Calculated properties

At the r²SCAN+rVV10 level, a neutral Be atom on Al's site in clean (110) surface of AlAs (periodic surface cell, 1.36 nm²) (remark: this method missed its lab check; may include the trapping of the dopant's carrier) shows a segregation energy from the sixth atomic layer to the top atomic layer (negative if favourable) of -0.43 eV, a segregation energy from the sixth atomic layer to the second atomic layer (negative if favourable) of -0.14 eV, a segregation energy from the sixth atomic layer to the third atomic layer (negative if favourable) of -0.04 eV and a segregation energy from the sixth atomic layer to the fourth atomic layer (negative if favourable) of -0.02 eV.
At the r²SCAN+rVV10 level, an M-phase (P21/c) Hf0.5Zr0.5O2 (110) film with 8 layers of metal ions and vacuum on both sides (1 HF adsorbed on each side of the slab per 38 Å² cell, alternating Hf and Zr cation planes) (remark: not checked against measurements; sensitive to the arrangement of H) shows an effective coordination number in cation layer 1 (counted from the face with the higher vacuum level) of 5.8, an effective coordination number in cation layer 2 (counted from the face with the higher vacuum level) of 6.8, an effective coordination number in cation layer 3 (counted from the face with the higher vacuum level) of 6.7, an effective coordination number in cation layer 4 (counted from the face with the higher vacuum level) of 6.7, an effective coordination number in cation layer 5 (counted from the face with the higher vacuum level) of 6.7 and an effective coordination number in cation layer 6 (counted from the face with the higher vacuum level) of 6.7.
At the DD-r²SCAN level, the Pt_Ge defect in germanium (ground-state configuration in each charge state) (remark: the spin is unsure) shows a relaxation volume (charge 0) of -1.4 Å³, a slope of the formation energy with tensile biaxial strain in the (001) plane (charge 0, minimum over orientations) of -59 meV/%, a slope of the formation energy with tensile biaxial strain in the (001) plane (charge 0, maximum over orientations) of 142 meV/%, a slope of the formation energy with tensile strain under uniaxial stress along [110] (charge 0, minimum over orientations) of -29 meV/% and a slope of the formation energy with tensile strain under uniaxial stress along [110] (charge 0, maximum over orientations) of 70 meV/%.
According to RPBE//rev-vdW-DF2, AlCl3 adsorbed on Al-terminated RuAl(100) precovered with 2.5 acac per nm² (1.61 nm² cell, acac: acetylacetonate) (remark: the same calculation in rev-vdW-DF2 missed its lab check on clean surfaces) has an adsorption energy (negative if bound) of -0.69 eV.
At the r²SCAN with half a core hole level, an O atom (of a hydroxyl; neighbours In at 2.07 Å (which has 6 O), In at 2.17 Å (5 O); H at 0.979 Å; 0.98 Å from the defect) at interstitial H (charge +1; as a hydroxyl; nearest metals In at 2.5 Å, In at 2.5 Å, In at 2.7 Å, Zn at 3.0 Å and In at 3.3 Å) in amorphous phase of In-Ga-Zn-O with 2:1:2 cation stoichiometry (spectrum broadened by 1 eV, photon energies calibrated using the experimental ZnO peak) (remark: such values missed their lab check; a learned potential made the glass) shows an onset of the O K-edge absorption (where the cross-section reaches 0.25 Mb) of 533.10 eV, a centroid of the O K-edge absorption (over 528 to 548 eV) of 539.78 eV, a peak energy of the O K-edge absorption (1st of 3 peaks) of 534.4 eV, a peak energy of the O K-edge absorption (2nd of 3 peaks) of 537.4 eV and a peak energy of the O K-edge absorption (3rd of 3 peaks) of 540.1 eV.
At the HSE06 level, Y on Al's site next to a vacancy of Al in wurtzite AlN [P63mc] (charge 0, spin 3/2, about Cs symmetry, nucleus: N with 3 Al at 1.87 to 1.89 Å, with the most spin, mean of 2 alike) shows a principal ¹⁴N hyperfine value (smallest in size) of -2.62 MHz, a principal ¹⁴N hyperfine value (middle in size) of -2.75 MHz, a principal ¹⁴N hyperfine value (largest in size) of 34.3 MHz and a core-polarization part of the isotropic ¹⁴N hyperfine coupling of -12.3 MHz.
According to B2GP-PLYP-D3(BJ)//ωB97X-D3(BJ), the gas-phase dissociation Pt(CO)2(PMe3) → Pt(CO)(PMe3) + CO (remark: not checked against measurements) has a bond dissociation energy at 0 K of 1.00 eV.
According to LAK on r²SCAN geometries, an O atom (bonded to 2 Ga and 1 Zn; 3.60 Å from the defect) at interstitial H (charge +1; as a hydroxyl; nearest metals Zn at 2.5 Å, Ga at 2.5 Å, Zn at 2.5 Å, Zn at 2.6 Å and Ga at 2.8 Å) in amorphous oxide of Ga and Zn in the atomic ratio 1:1 (remark: such values missed their lab check; a learned potential made the glass; includes a lasting rearrangement of the glass) has a quadrupole coupling C_Q of ¹⁷O of -5.34 MHz.
At the r²SCAN+rVV10//rev-vdW-DF2 level, the loss of one O atom from adsorbed CH3CH(CH3)O to the N/Ti-terminated TiN(100) surface, leaving CH3CHCH3* and O* (remark: the same calculation in rev-vdW-DF2 missed its lab check) shows an activation barrier from the adsorbed reactant of 1.75 eV.
At the ωB97M-V//ωB97X-D3(BJ) level, the gas-phase ion-pair formation e⁻ + Mg(OH)(acac) → Mg(acac)⁺ + OH⁻ + e⁻ (acac: acetylacetonato) (remark: not checked against measurements) shows a thermochemical threshold energy at 0 K of 9.09 eV.
At the PBEsol ΔSCF on r²SCAN+rVV10 geometries level, a surface Ti atom (bonded to H and 7 Si, and to C and Al of the adsorbate; 0.1 Å above the adsorbate-free surface's top heavy atom) beside reacted AlMeCl2 (inserted into a surface bond) on bare C54-TiSi2(001) (coverage 0.64 per nm²) (remark: its lab check passed, but had no case like this; the thin slab distorts; the surface is metastable, as it has a lower form; other products may be lower) shows a core-level Ti 2p3/2 binding-energy shift (relative to the substrate's own line) of 0.50 eV.
According to ωB97M-V/C-PCM//B3LYP-D4 with no outer waters, the aqueous equilibrium [Pt(OH)4(H2O)2] + C5H8O2 ⇌ [Pt(C5H7O2)(OH)3(H2O)2] + H2O (ligand, in any protonation state: acetylacetonate) (remark: not checked against measurements, and ωB97M-V/SMD's mean absolute error on binding constants is 9.3 log units) has a log10 of the equilibrium constant at 25 °C of 8.3.
According to HSE06 ΔSCF on r²SCAN+rVV10 geometries, a surface Zr atom (bonded to 6 O, and to F of the adsorbate; 1.6 Å below the adsorbate-free surface's top heavy atom) beside intact adsorbed CHF3 on hydroxylated monoclinic ZrO2(-111) surface (4.5 bridging OH/nm²) (adsorbate coverage of 0.75 per nm²) (remark: its lab check passed, but had no case like this; its calibration, in a metal, may not carry over; less sure for a transition metal in a compound) has a core-level Zr 3d5/2 binding energy (from the vacuum level of the adsorbate-free surface, calibrated to one measured line) of 185.94 eV.
At the r²SCAN+rVV10 level, the band of the up-and-down vibration of H bonded to three Rh (one mode per cell) at the reacting site before the step OMe* + H* → MeOH (earlier: MeOH dissociates at a bond to H) on Rh(111) (clean) (supercell cross-section 1.0 nm²) (remark: such values missed their lab check in r2SCAN+rVV10) shows a harmonic wavenumber of 1146 cm-1 and a harmonic wavenumber with D in place of H of 812 cm-1.
According to rev-vdW-DF2, Sb6 cluster adsorbed on clean MgO(100) (non-reacted adsorption configuration) (remark: the same calculation in r2SCAN+rVV10 missed its lab check; the flat form isn't level) has an energy of the heaped or upright form less the flat-lying form of -1.57 eV.
At the r²SCAN with HSE06 band edges level, the Ni_Ta defect in ferroelectric lithium tantalate [R3c, no. 161] (each chemical potential set to the energy per atom of the pure element) (remark: not checked against measurements) shows a formation energy with Fermi level in mid gap of 8.68 eV and a most stable charge with Fermi level in mid gap of -3 e.